DFT results

diamond cubic Si [Fd-3m, cubic], pair made of a substitutional indium impurity and oxygen in an interstitial position, charge 0, spin 1/2, about Cs symmetry, nucleus: Si with 1 O at 1.62 Å, 2 Si at 2.30 Å and 1 In at 2.65 Å, with the most spin by hybrid DFT (HSE06) -> net spin on the atom (in its Voronoi cell) 0.289 electrons, net s spin on the atom (in its PAW sphere) 0.015 electrons, net p spin on the atom (in its PAW sphere) 0.108 electrons, net d spin on the atom (in its PAW sphere) 0.005 electrons
monoclinic HfO2, pair made of a substitutional indium impurity at the hafnium site and the oxygen vacancy, charge -2, spin 1/2, on the O site with 3 Hf at a mean 2.08 Å, about C1 symmetry, nucleus: Hf with 7 O at 2.04 to 2.26 Å, 3.57 Å from the atom with the most spin by PBEsol on HSE06 geometries -> net spin on the atom (in its Voronoi cell) 0.013 electrons
4H-SiC, pair made of a substitutional titanium impurity at the silicon site and the silicon vacancy, 4H polytype, charge -2, spin 1, on the hexagonal site of Si and the quasi-cubic site of Si, about Cs symmetry, nucleus: Si with 4 C at 1.84 to 1.90 Å, 3.7 Å from the atom with the most spin, mean of 2 alike by hybrid DFT (HSE06) -> net spin on the atom (in its Voronoi cell) 0.008 electrons, net s spin on the atom (in its PAW sphere) -0.003 electrons, net p spin on the atom (in its PAW sphere) -0.004 electrons, net d spin on the atom (in its PAW sphere) 0.009 electrons
beta-Si3N4 [P63/m, hexagonal], substitutional arsenic impurity at the nitrogen site, charge -1, spin 1/2, on the N site with 3 Si at a mean 1.74 Å, about C1 symmetry, nucleus: Si with 4 N at 1.73 to 1.76 Å, 3.17 Å from the atom with the most spin by PBEsol on HSE06 geometries (remark: this charge is never the stable one) -> net spin on the atom (in its Voronoi cell) 0.024 electrons
zinc-blende Si0.5Ge0.5 [F-43m, cubic], fluorine in an interstitial position, an ordered alloy, charge 0, spin 1/2, about Cs symmetry, nucleus: Ge with 4 Si at 2.38 to 2.41 Å, 3.26 Å from the atom with the most spin by PBEsol on HSE06 geometries (remark: this charge is never the stable one) -> net spin on the atom (in its Voronoi cell) 0.016 electrons
HfSiO4 [I41/amd, tetragonal], hafnium vacancy, charge -3, spin 1/2, about Cs symmetry, nucleus: Si with 4 O at 1.58 to 1.66 Å, 3.24 Å from the atom with the most spin by r2SCAN on HSE06 geometries (remark: this charge is never the stable one) -> net spin on the atom (in its Voronoi cell) -0.001 electrons
low quartz (SiO2), substitutional phosphorus impurity at the oxygen site, charge +1, spin 1, about C1 symmetry, nucleus: Si with 3 O at 1.59 Å and 1 P at 2.23 Å, 2.23 Å from the atom with the most spin by hybrid DFT (HSE06) (remark: the ground state is unsure) -> net spin on the atom (in its Voronoi cell) 0.053 electrons, net s spin on the atom (in its PAW sphere) 0.003 electrons, net p spin on the atom (in its PAW sphere) 0.005 electrons, net d spin on the atom (in its PAW sphere) 0.007 electrons
alpha-Al2O3 [R-3c, rhombohedral], tungsten in an interstitial position, charge +1, spin 1/2, about Ci symmetry, nucleus: Al with 6 O at 1.83 to 1.98 Å, 3.68 Å from the atom with the most spin, mean of 2 alike by hybrid DFT (HSE06) -> net spin on the atom (in its Voronoi cell) 0.002 electrons, net s spin on the atom (in its PAW sphere) 0.001 electrons, net p spin on the atom (in its PAW sphere) 0.001 electrons
ordered Hf0.5Zr0.5O2 [Pc, monoclinic], pair made of a substitutional nitrogen impurity at the oxygen site and the oxygen vacancy, polar orthorhombic phase, Hf and Zr in alternate (001) planes, charge 0, spin 1/2, on the O site with 1 Hf and 2 Zr at a mean 2.11 Å and the O site with 2 Hf and 2 Zr at a mean 2.19 Å, about C1 symmetry, nucleus: Hf with 6 O at 2.06 to 2.27 Å and 1 N at 2.15 Å, 6.1 Å from the atom with the most spin by hybrid DFT (HSE06) -> net spin on the atom (in its Voronoi cell) 0.009 electrons, net s spin on the atom (in its PAW sphere) 0.001 electrons, net p spin on the atom (in its PAW sphere) 0.001 electrons, net d spin on the atom (in its PAW sphere) 0.008 electrons